First-principles data

formula & functional & remark & distance to the nearest S atom (at its lowest site) [Å] & height above the clean surface's outermost atom (at its lowest site) [Å] & Bader charge (at its lowest site) [e] & magnitude of its Hirshfeld spin moment (at its lowest site) [μB] \\
\hline
isolated Re atom adsorbed on the basal plane of single-layer 1T-HfS₂ & r2SCAN+rVV10 & may depend on the cell and k-mesh & 2.28 & 0.59 & 0.37 & 0.78 \\